DFT results

PBEsol predicts that Al6NPAs4 [Pm, No. 6] has a ΔH_f of -0.49 eV/atom.